First-principles data

polar orthorhombic (Pca21) ZrO2 with Mg on 3.12% of the cation sites and Nb on 6.25% of the cation sites, stress-free, one quasi-random Zr29Nb2MgO64 cell, uniform polarization reversal through the tetragonal structure; r²SCAN+rVV10 (remark: this method missed its lab check; real films switch at far lower fields); intrinsic coercive field from the path's steepest slope (forward) 9.1 MV/cm; intrinsic coercive field from the path's steepest slope (backward) 9.5 MV/cm
free-standing Hf0.5Zr0.5O2 slab (parent phase: non-polar orthorhombic Pbcn, orientation: (111), cation layers: 8), indexed on a 4.9 × 5.7 × 5.2 Å cell, Hf and Zr in alternate planes, bare; PBEsol on r²SCAN+rVV10 geometries (remark: not checked against measurements; it may have no barrier to the lower form; only metastable); surface energy (mean of both faces) 1.30 J/m2; energy relative to the bulk monoclinic (P21/c) phase 391.7 meV per cation; magnitude of the difference between its faces' vacuum levels 0.23 eV
the reaction Ir(hfac)(CO)2* → Ir(hfac)(CO)* + CO* on Ir(211) precovered with 4.4 Al per nm², 1.82 nm² cell, hfac: hexafluoroacetylacetonate; harmonic transition-state theory on RPBE//rev-vdW-DF2 (remark: may be too fast, as any rise to the separated fragments isn't counted); log10 of the reaction probability per collision from the gas (300 °C) 0.0
monoclinic arsenic(III) selenide [No. 14], Te_Se center, on the 4e site with 2 As neighbours at a mean 2.45 Å, with the pure elements as reservoirs; HSE06 (remark: not checked against measurements); formation energy with Fermi level in mid gap 0.26 eV; most stable charge with Fermi level in mid gap 0.00 e; formation energy with Fermi level at valence band top (charge 0) 0.26 eV
nitrogen dangling bond with three Ga neighbours plus an added H atom, near the interface of Si3N4 grown on the polar faces of GaN, 1.1 Å into the GaN from interface 2, the N face, (000-1), of GaN against Si3N4; r²SCAN (remark: one site in one model; a lower structure may be missing; not checked against measurements); binding energy (positive if bound) relative to a free H atom (charge 0 before and after) 4.83 eV; binding energy (positive if bound) relative to a free H atom (Fermi level at the VBM of GaN) 4.83 eV; binding energy (positive if bound) relative to a free H atom (Fermi level at mid-gap of GaN) 4.54 eV; binding energy (positive if bound) relative to a free H atom (Fermi level at the CBM of GaN) 3.36 eV
interstitial O at the coincidence interface of Si-terminated NiSi2(111) with O-terminated α-quartz SiO2(0001), one solute atom per 0.88 nm², matched at 7:4 surface cells, rotated by 19.1°, SiO2 strained by 2.4% and 2.4%; RPBE (remark: the same calculation in r2SCAN missed its lab check; an idealized interface, with no sites tried inside the SiO2; the partner has distorted; may depend strongly on the coverage; the conductor would break within itself first; the bare oxygen-rich face may have a lower form); Rice-Wang change in the work of separation per solute atom (negative if embrittling) (solute on the NiSi2 fracture surface) 0.75 eV
initially bare Al(110), then modified (added Br: 6.7 per nm²), recoil ejection of Al from the surface, kick along the outward normal to the Al atom, which has 7 Al-Al and 2 Al-Br bonds to the surface and lies 2.24 Å below the highest atom, 0.90 nm² cell at 0 K, one trajectory after a recoil of 9.541 eV; r²SCAN molecular dynamics; gain in potential energy (at 6.6 fs) 0.71 eV; gain in potential energy (at 13.85 fs) 3.42 eV; gain in potential energy (at 21.97 fs) 5.55 eV; gain in potential energy (at 44 fs) 3.15 eV; gain in potential energy (at 149.56 fs) 6.64 eV; gain in potential energy (at 211.89 fs) 7.19 eV
fluorine in-diffusion at W(110), the most weakly bound atom of an adsorbed layer of 10.5 F atoms/nm² (6 per cell), with the others left on the surface, from its most stable site on the surface to that up to 2.15 Å deep; RPBE on rescaled rev-vdW-DF2 geometries (remark: not checked against measurements; the saddle leads to a state with another adatom moved); overall barrier (without zero-point energy) 5.30 eV
orthorhombic (Pca2_1) ZrO2(001) ferroelectric capacitor with O-terminated RuO2(100) electrodes at zero bias, 8 cation planes thick, rutile RuO2 strained to fit the film, abrupt single-domain model, polarization counted from cubic fluorite, polarized from bottom to top, with one O moved from the film's outermost layer into the electrode at the bottom interface, one per 80 Å², neutral cell, planes counted from the interface that the polarization points away from; r²SCAN+rVV10 (remark: not checked against measurements; an electrode reconstructed; the film's middle turned into the tetragonal phase); mean cation Bader charge in cation plane 7 2.67 e; mean cation Bader charge in cation plane 8 2.63 e
hexagonal boron nitride, nearest-neighbor Si_B–Si_B pair, at the measured lattice, charge +1, spin 1/2, about C1 symmetry, nucleus: Si with 4 N at 1.65 to 1.93 Å, part of the defect, 2.81 Å from the atom with the most spin; DD-PBE0 on HSE06 geometries; net spin on the atom (in its Voronoi cell) 0.005 electrons
H interstitial near the Al2O3–Ge(001) interface, 0.5 Å into the amorphous Al2O3 from interface 2, the lower (001) face of Ge against Al2O3, bonded to 1 O at charge +1, bonded to 1 O at charge -1; TASK (remark: one site in one model; one charge is only metastable; the same calculation in HSE06 missed its lab check); transition level above valence band of Ge (+1/0) 1.50 eV
amorphous multicomponent oxide with In, Ga and Zn cations in a mole ratio of 2:1:3, O atom (neighbours Zn at 1.98 Å (which has 4 O), Ga at 2.00 Å (5 O), Zn at 2.05 Å (4 O), In at 2.28 Å (6 O)), defect-free, quenched sample 6, 1 eV broadening, energy scale calibrated to ZnO's measured peak; r²SCAN with a full core hole (remark: not checked against measurements; a learned potential made the glass); peak cross-section of the O K-edge absorption (1st of 3 peaks) 1.18 Mb; peak cross-section of the O K-edge absorption (2nd of 3 peaks) 1.24 Mb; peak cross-section of the O K-edge absorption (3rd of 3 peaks) 0.50 Mb